r2SCAN meta-GGA run on rhombohedral As1 P1 Sn1 Zn1 (R3m, #160) finished: E_f = -0.23 eV atom⁻¹
r2SCAN meta-GGA run on hexagonal Cl3 O6 Pr3 W1 (P6₃/m, #176) finished: E_f = -3.12 eV atom⁻¹
r2SCAN+U run on cubic Ni2 O4 Ti1 (Fd-3m, #227) finished: E_f = -2.12 eV atom⁻¹
r2SCAN+U run on trigonal Fe1 Ga1 Ir1 O6 (P-31c, #163) finished: E_f = -1.35 eV atom⁻¹
r2SCAN+rVV10 run on tetragonal ordered HgSn₀.₅Ge₀.₅As₂ (I-4, #82) finished: E_f = -0.01 eV atom⁻¹
r2SCAN meta-GGA run on rhombohedral Ca3 O6 Ru1 (R-3, #148) finished: E_f = -2.41 eV atom⁻¹
r2SCAN+U run on cubic Ba2 Fe1 O6 Sc1 (Fm-3m, #225) finished: E_f = -2.71 eV atom⁻¹
r2SCAN+rVV10 run on orthorhombic Br2 Cl2 Cu1 Rb2 (Cmce, #64) finished: E_f = -1.53 eV atom⁻¹
r2SCAN+U+rVV10 run on triclinic Ag1 Co1 F6 (P-1, #2) finished: E_f = -1.62 eV atom⁻¹
r2SCAN+rVV10 run on GaBr2 (Pnna) finished: E_f = -0.82 eV atom⁻¹
r2SCAN meta-GGA run on tetragonal Sr₂MgMoO₆ finished: E_f = -2.90 eV atom⁻¹
r2SCAN+rVV10 run on SmSI (R-3m) finished: E_f = -2.09 eV atom⁻¹